{"formula": "(101)-oriented alpha-cristobalite SiO₂ with 4.9 Q3 Si-OH surface sites per nm²", "case": "band of the Hf-O stretch of OH bonded to Hf and Zn (one mode per cell) at the reacting site after the step Hf-O-H* + ZnEt2 → Hf-O-ZnEt* + C2H6 (earlier: HfCl4 binds at O-H and loses Cl as HCl, then H2O replaces the grafted group's Cl with OH, releasing HCl (three times)), 1.6 nm² cell", "xc": "PBEsol", "remark": "another conformer than in r2SCAN+rVV10; the product may have lower forms", "average length of the bonds undergoing the stretching vibration [Å]": 1.989}